Calculated properties

Task: estimate the r²SCAN molecular dynamics result for one impact of a neutral 35 eV Ar atom on Si(100)-(2×1), with one Cl on each dimer atom (incident along the normal, aimed at a point 0.1 Å from the highest Si atom, on a line that passes 0.75 Å from Cl 1.9 Å above the top and 0.10 Å from Si at the top, slab at 0 K) (remark: not checked against measurements; one trajectory, not a mean).
Answer: number of the slab's bonds left broken (between the atoms that remain, after relaxing) 3 and number of new bonds in the slab (between the atoms that remain, after relaxing) 3

Task: estimate the r²SCAN molecular dynamics result for one impact of a neutral 36 eV Ar atom on (0001)-oriented graphite (incident along the normal, aimed at a point 0.1 Å from the middle of the widest gap between the top atoms, on a line that passes 1.32 Å from C at the top and 1.36 Å from C at the top, slab at 0 K) (remark: not checked against measurements; one trajectory, not a mean).
Answer: number of substrate bonds left broken 0.00